Simulation summary

Compound; Space group; Theory; Shear elastic modulus [GPa]; Modulus of elasticity in tension [GPa]
BaPdF6; R-3m; r²SCAN+rVV10; 27; 72
2H-NaTaS2; -; DFT (r2SCAN); 58.1; 143
Re2Be3Si; P63/mmc; DFT (r2SCAN); 144; 364
DyRuB2; Pnma; DFT-PBE; 109.4; 274
TaVOs4Ga2; P4/mmm; DFT-PBE; 124; 323
W2Ni3As; P63/mmc; DFT (r2SCAN); 137; 352
RbScF4; P21/m; r²SCAN+rVV10; 18.3; 45.8
Nb3B8; Fmmm; DFT-PBE; 219; 510
ScIrInAl4; P4/mmm; DFT (r2SCAN); 65; 162
Re2B3; R3m; DFT (r2SCAN); 273; 652
Ti3ZnSb2; P-4m2; DFT (r2SCAN); 45; 120
CsRbSe; R-3m; r²SCAN+rVV10; 6; 15